Calculated properties

Calculations on α-Ta2C (space group P-3m1, No. 164) (at 3 GPa) with PBEsol yield a C33 of 546.0 GPa, a C44 of 143.0 GPa, a Poisson's ratio from the Hill-averaged bulk and shear moduli of 0.271, a longitudinal sound velocity vl (polycrystalline) of 5.654 km/s, a shear sound speed (polycrystalline) of 3.168 km/s and an elastic Debye temperature θD of 441.0 K.

Calculations on ordered Hf0.5Ti0.5Si (space group P4/mmm, No. 123) with PBEsol yield a crystallographic density Dx of 6.741 g/cm³, a mean distance to the closest neighbouring atom of 2.590 Å, a unit-cell edge length a of 3.665 Å, a lattice constant c of 5.180 Å and an average Si-site bond length (6 nearest neighbors) of 2.591 Å.

Calculations on LaOF (space group R-3m, No. 166) (on the lattice of YOF) with PBEsol yield a mean distance to the closest neighbouring atom of 2.299 Å and an average La-site bond length (8 nearest neighbors) of 2.330 Å.

With PBEsol, we obtain for delafossite CuInO2 (space group R-3m, No. 166) a Hill shear modulus of 36.55 GPa, an isotropic Young's modulus in the Voigt–Reuss–Hill (VRH) scheme of 100.6 GPa, a C11 of 178.5 GPa, a C12 of 79.58 GPa and a C13 of 108.9 GPa.

Calculations on W2PtAl5 (space group P4/mmm, No. 123) with PET-MAD-S 1.6 (machine-learned potential) yield a mean atomic volume of 15 Å^3/atom.

With PBE, we obtain for HfTaC2 (space group P4/nmm) a mean atomic volume of 12 Å^3/atom.

With LDA, we obtain for BN (space group F-43m) (-2.4% uniaxial strain along [110]) an average electron effective mass of 0.38 m_e.

With SCAN, we obtain for ordered Mg0.5Zn0.5O (space group P-4m2, No. 115) (-1% biaxial strain in the (100) plane) an average electron effective mass of 0.29 m_e.

With LAK, we obtain for LaZn5 (space group P6/mmm, No. 191) a near-Fermi-level density of states (DOS, window half-width ≈ 0.2 eV) of 0.332 states/eV per atom.

With PBEsol, we obtain for zinc-blende Sn0.5Si0.5 a mean atomic volume of 27 Å^3/atom.

With LDA, we obtain for Y4P3S (space group Pm-3m) a bulk modulus of 102 GPa.

Calculations on hexagonal CdS (at 4 GPa) with PBEsol yield an average electron effective mass of 0.13 m_e. Experimentally, CdS (wurtzite, P63mc) at ambient pressure has an electron mass of 0.205 m_e (single crystal, exciton magneto-absorption).

With PBEsol, we obtain for ordered Sc0.5In0.5N (space group P-4m2, No. 115) (+2.4% uniaxial strain along [001]) a unit-cell edge length a of 3.461 Å, a lattice constant c of 4.951 Å, a crystallographic density Dx of 5.258 g/cm³, a mean distance to the closest neighbouring atom of 2.110 Å, a shortest N nearest-neighbour distance of 2.091 Å and a longest center-to-vertex distance in the N coordination polyhedron of 2.165 Å.

With PBE, we obtain for InAlO3 (space group R3m, No. 160) (remark: without LO-TO splitting) a highest Γ-point phonon frequency of 631 cm-1.

Calculations on NaAlSi (space group F-43m) with PBEsol (remark: without LO-TO splitting) yield a highest Γ-point phonon frequency of 334 cm-1.

Calculations on NbSiC2 (space group P-4m2, No. 115) with r2SCAN yield a formation energy from the elements of 0.1 eV atom⁻¹.